Calculated properties

Ruthenium replacing hafnium (Ru$_{Hf}$) in monoclinic HfO$_2$ [P2$_1$/c, monoclinic] (charge -1, spin 1/2, about C1 symmetry, nucleus: O with 3 Hf at 2.08 to 2.13 Å, 2.66 Å from the atom with the most spin) was studied in DFT-HSE06, where its net p spin on the atom (in its PAW sphere) equals 0.032 electrons.

Within DFT-HSE06, the complex formed by hafnium replacing silicon and hydrogen in an interstitial position (Hf$_{Si}$–H$_{i}$) in α-quartz SiO$_2$ [P3$_2$21, trigonal] (charge 0, spin 1/2, about C1 symmetry, nucleus: O with 1 Si at 1.60 Å and 1 Hf at 1.93 Å, 2.43 Å from the atom with the most spin) (remark: this charge is never the stable one) is found to have a net p spin on the atom (in its PAW sphere) of 0.032 electrons.

Ge on Al's site next to a vacancy of Al in alpha-Al2O3 [R-3c] (charge +1, spin 3/2, about C3 symmetry, nucleus: O with 3 Al at 1.87 to 1.94 Å, with the most spin, mean of 3 alike) was studied in DFT-HSE06 (remark: a state with opposed spins is lower; the ground state is unsure), where its net p spin on the atom (in its PAW sphere) equals 0.644 electrons.

Antimony replacing nitrogen (Sb$_{N}$) in β-Si$_3$N$_4$ [P6$_3$/m, hexagonal] (charge -3, spin 1/2, on the N site with 3 Si at a mean 1.74 Å, about C1 symmetry, nucleus: N with 3 Si at 1.75 to 1.82 Å, 2.75 Å from the atom with the most spin) was studied in DFT-HSE06 (remark: this charge is never the stable one), where its net p spin on the atom (in its PAW sphere) equals 0.052 electrons.